Calculated properties

alpha-germanium telluride (space group R3m), germanium-site gadolinium, with the pure elements as reservoirs | hybrid DFT (HSE06) (remark: the guest's 4f shell is frozen; not checked against measurements) | ΔHf (EF = E_VBM + Eg/2): -2.99 eV | most stable charge state with the Fermi level at midgap: 1 e | defect formation energy ΔHD,q (q = +1, EF = EV): -3.35 eV
2H-tungsten disulfide (space group P6_3/mmc), tantalum at an interstitial site, with the pure elements as reservoirs | r²SCAN+rVV10 with HSE06 band edges (remark: a lower state may be missing; not checked against measurements) | ΔHf (EF = E_VBM + Eg/2): 4.41 eV | most stable charge state with the Fermi level at midgap: 2 e
α-tellurium dioxide, tellurium-site zinc, with the pure elements as reservoirs | r²SCAN with HSE06 band edges (remark: not checked against measurements) | ΔHf (EF = E_VBM + Eg/2): -0.27 eV | most stable charge state with the Fermi level at midgap: -2 e
α-quartz germania, germanium-site hafnium, with the pure elements as reservoirs | rev-vdW-DF2 with HSE06 band edges (remark: not checked against measurements) | ΔHf (EF = E_VBM + Eg/2): -4.68 eV | most stable charge state with the Fermi level at midgap: 0.00 e
InAl7N8 (space group Cm), H on N's site, an ordered alloy, on the 4b site with 3 Al + 1 In neighbours at a mean 1.92 Å, with the pure elements as reservoirs | rev-vdW-DF2 with HSE06 band edges (remark: not checked against measurements) | ΔHf (EF = E_VBM + Eg/2): 3.75 eV | most stable charge state with the Fermi level at midgap: 2 e
B-niobium(V) oxide (space group C2/c), boron at an interstitial site, with the pure elements as reservoirs | rev-vdW-DF2 with HSE06 band edges (remark: a lower state may be missing; not checked against measurements) | ΔHf (EF = E_VBM + Eg/2): -4.29 eV | most stable charge state with the Fermi level at midgap: 3 e
ferroelectric lithium tantalate, lithium-site boron, with the pure elements as reservoirs | rev-vdW-DF2 with HSE06 band edges (remark: not checked against measurements) | ΔHf (EF = E_VBM + Eg/2): 0.19 eV | most stable charge state with the Fermi level at midgap: 2 e
monoclinic boron carbide (B4C) (space group Cm), carbon-site phosphorus, on the 2a site with 6 B neighbours at a mean 1.74 Å, with the pure elements as reservoirs | hybrid DFT (HSE06) (remark: not checked against measurements) | ΔHf (EF = E_VBM + Eg/2): 1.23 eV | most stable charge state with the Fermi level at midgap: 1 e | defect formation energy ΔHD,q (q = +1, EF = EV): -0.67 eV | defect formation energy ΔHD,q (q = -1, EF = EV): 5.30 eV